Simulation summary

crystal, functional, remark, energy in the hcp hollow less that in the fcc hollow [eV]
a single Ta adatom on Ir(111) under 3% of biaxial tension, r2SCAN+rVV10, the program warned about an electronic state, -0.343